{"formula": "InGaZnO4 (amorphous, low density, 5.53 g/cm³)", "case": "In atom (bonded to 6 O; to 5 O without the defect; 2.60 Å from the defect) at interstitial H (charge +1; as a hydroxyl; nearest metals In at 2.6 Å, In at 2.7 Å, Zn at 2.8 Å, Zn at 3.0 Å and In at 3.1 Å)", "xc": "HSE06 on r²SCAN geometries", "remark": "such values missed their lab check, which had only other elements; a learned potential made the glass", "¹¹⁵In nuclear quadrupole coupling constant (C_Q) [MHz]": -159}
{"formula": "zircon-type HfSiO4", "case": "B hopping between interstitial positions, path: the lowest for long-range travel along one line, charge -1", "xc": "r2SCAN", "remark": "not checked against measurements", "barrier height for migration [eV]": 1.31}
{"formula": "bare Cu(111) surface", "case": "reaction Hf(NMe2)4 → C8H23HfN4* + H* (by C-H scission; Hf(NMe2)4 = tetrakis(dimethylamido)hafnium) at a full inhibitor layer of butyl(dimethylamino)dimethylsilane (bound by SiMe2(nBu)(NMe2) → SiC8H20N* + ½ H2; 1.3 per nm²), less one molecule per cell,, 1.48 nm² cell", "xc": "optB88-vdW//r²SCAN+rVV10", "remark": "not checked against measurements", "TS energy relative to separated reactants [eV]": -0.53, "surface reaction barrier starting from the adsorbed state [eV]": 0.87}
{"formula": "monoclinic (P21/c) ZrO2 with Si on 6.25% of the cation sites", "case": "stress-free, one quasi-random Zr30Si2O64 cell", "xc": "r²SCAN+rVV10", "mean static dielectric constant at fixed strain": 18.7, "lowest principal static dielectric constant at constant strain": 16.0, "intermediate principal static κ at fixed strain": 19.0, "largest principal static relative permittivity ε^S": 21.0}
{"formula": "elementary step *NO → *N + *O on the Al-terminated (001) surface of θ-phase CuAl2", "xc": "RPBE//rev-vdW-DF2", "remark": "not checked against measurements", "Δ_rE for separately adsorbed species [eV]": -3.51}
{"formula": "indium zinc oxide (amorphous, 1 In per 5 Zn)", "case": "Zn atom (with a share of the trapped electrons; neighbours O at 1.92 and 2.03 Å; H at 2.01 Å; nearest metal Zn at 2.44 Å; 2.01 Å from the defect) at an O vacancy holding one H (charge -1; as H on metal; the missing O was bonded to 4 Zn; nearest metals Zn at 1.8 Å, Zn at 1.9 Å, Zn at 2.1 Å, Zn at 2.7 Å and Zn at 3.1 Å)", "xc": "LAK ΔSCF on r²SCAN geometries", "remark": "not checked against measurements; a learned potential made the glass; it may ionize in a larger cell; metals trap two of the electrons, and in HSE06 such forms are almost never as stable as charge +1; without the cell's charged background, about 0.2 eV higher per unit of positive charge", "E_B(Zn 2p) − ⟨E_B(Zn 2p, defect-free film)⟩ [eV]": 0.33}
{"formula": "clean RuAl(110)", "case": "C atom (bonded to 3 H and N; one of 3 alike) of intact adsorbed AlH3(NMe3), coverage 1.00 per nm²", "xc": "r²SCAN ΔSCF on r²SCAN+rVV10 geometries", "remark": "not checked against measurements; partly dissociated, with a bond stretched by over 18%; the hole is probably overscreened in this small cell; a charge-transfer final state, so the main line may lie higher", "core-level C 1s binding-energy shift (relative to C bonded to 3 H and N in gaseous AlH3(NMe3), after adding the adsorbate-free surface's work function) [eV]": -0.58, "final-state (screening) part of the C 1s shift (relative to C bonded to 3 H and N in gaseous AlH3(NMe3), after adding the adsorbate-free surface's work function) [eV]": -1.40}
{"formula": "SiOCH, modeled as methylated amorphous SiO2 with 2.8 Si-CH3 and 1.4 OH per nm²", "case": "(ethylcyclopentadienyl)(pyrrolyl)ruthenium adsorbed on a full inhibitor layer of bis(dimethylamino)dimethylsilane (bound by SiMe2(NMe2)2 + H* → SiC4H12N* + C2H7N; 0.7 per nm²), 1.45 nm² cell", "xc": "transition-state theory on ωB97M-V//r²SCAN+rVV10", "remark": "not checked against measurements; one patch of a glass that a learned potential made; the slab may have a lower form; with estimated vibrations", "Arrhenius E_des for intact molecular desorption at 250 °C [eV]": 0.68, "common logarithm of k_des in s⁻¹ for the molecularly adsorbed species leaving intact at 150 °C": 9.9, "common logarithm of k_des in s⁻¹ for the molecularly adsorbed species leaving intact at 250 °C": 11.4, "common logarithm of k_des in s⁻¹ for the molecularly adsorbed species leaving intact at 350 °C": 12.5}
{"formula": "vacuum-separated Hf0.5Zr0.5O2 (010) slab containing 6 cation planes and constructed from the non-centrosymmetric orthorhombic structure (space group Pca2_1)", "case": "polar axis c, Hf and Zr in alternate planes, at -3% biaxial strain, bare", "xc": "r²SCAN+rVV10", "remark": "not checked against measurements", "surface formation energy (mean of both faces, relative to the equally strained crystal) [J/m²]": 2.24, "relative energy (unstrained monoclinic P21/c bulk taken as zero) [meV per cation]": 701.3, "energy of the equally strained parent crystal relative to the unstrained bulk monoclinic (P21/c) phase [meV per cation]": 119.5, "abs. face-to-face vacuum-level offset [eV]": 0.00}
{"formula": "gaseous La(SH)3", "case": "name: tris(sulfanyl)lanthanum", "xc": "ωB97X-D3(BJ)", "zero-point vibrational energy [eV]": 0.687, "lowest harmonic vibrational wavenumber [cm^-1]": 15, "highest harmonic frequency ω_max [cm^-1]": 2722}
{"formula": "CH3CH2C(ads) → CH3CHC(ads) + H(ads) on the Pt(111) surface", "xc": "RPBE//rev-vdW-DF2", "transition-state energy relative to the adsorbed reactant [eV]": 1.21}
{"formula": "amorphous indium gallium zinc oxide with an atomic ratio of In:Ga:Zn = 1:2:1", "case": "Ga atom (bonded to 4 O; 3.79 Å from the defect) at interstitial H (charge -1; as H on metal; nearest metals In at 1.8 Å, In at 2.6 Å, In at 3.2 Å, In at 3.4 Å and Ga at 3.4 Å)", "xc": "r2SCAN", "remark": "not checked against measurements; a learned potential made the glass; usually not the lowest form at this charge; without the cell's charged background, about 0.2 eV higher per unit of positive charge; with the core hole its sign may differ", "Ga 1s binding energy shift in the initial-state approximation, relative to the Ga mean in the pristine film [eV]": 0.38, "initial-state chemical shift of the Ga 1s XPS binding energy from the same atom's defect-free value [eV]": 0.12}
{"formula": "clean TiN(100)", "case": "reaction SiMe3Cl → SiMe3* + Cl* (dissociative adsorption), 1.16 nm² cell", "xc": "r²SCAN+rVV10", "remark": "its electronic state is in doubt", "transition-state Bader charge of the reacting Si atom [e]": 2.43, "transition-state Bader charge of the reacting Cl atom [e]": -0.73}
{"formula": "adsorbed BF3 on the clean (001) surface of C54-TiSi2", "case": "coverage 0.64 per nm², intact", "xc": "r²SCAN+rVV10", "remark": "the thin slab distorts; the surface is metastable, as it has a lower form", "net charge of the adsorbed species by Bader partitioning [e]": -1.23, "Φ(with adsorbate) − Φ(without adsorbate) [eV]": 0.47}
{"formula": "BaPtSi", "sg": "P213", "case": "r2SCAN structure", "xc": "PBEsol", "ρ₀λ product (constant mean free path approximation) [×10⁻¹⁶ Ω m²]": 43.3}
{"formula": "two-atom system of uncharged Ni and W in free space", "case": "lowest electronic state found", "xc": "scalar-relativistic r²SCAN", "HOMO level at 0.8 Å separation [eV]": -4.78, "HOMO level at 0.9 Å separation [eV]": -4.64, "HOMO level at 1 Å separation [eV]": -4.53, "HOMO level at 1.1 Å separation [eV]": -4.40, "HOMO level at 1.2 Å separation [eV]": -4.22, "HOMO level at 1.3 Å separation [eV]": -4.00}